A suspended (110)-oriented film, 3 nm in thickness, of Ir (space group Fm-3m) (22-monolayer film, J ∥ [1-10], 300 K) was studied in DFT-r2SCAN (remark: not checked against measurements), where its conductance per unit width in the ballistic limit (Fermi energy shifted by -0.2 eV) equals 57.6 G₀/nm, its conductance per unit width in the ballistic limit (Fermi energy shifted by -0.1 eV) equals 57.8 G₀/nm, its conductance per unit width in the ballistic limit (Fermi energy shifted by +0.1 eV) equals 60.4 G₀/nm and its conductance per unit width in the ballistic limit (Fermi energy shifted by +0.2 eV) equals 62.4 G₀/nm.